Simulation summary

crystal & case & theory & remark & infrared band strength per cell for out-of-plane polarisation [km/mol] \\
\hline
α-cristobalite SiO2(101) with 4.9 single silanols per nm² & band of the symmetric In-O stretch of OH bonded to In (mixed with the bend of OH bonded to In and Si; one mode per cell) at the reacting site before the step In-O-H* + HfCl4 → In-O-HfCl3* + HCl (earlier: InMe3 binds at O-H and loses Me as CH4, then H2O replaces the grafted group's Me with OH, releasing CH4 (twice)), 1.6 nm² cell & r2SCAN+rVV10 & not checked against measurements; less sure, as it couples to atoms that were held & 0.5 \\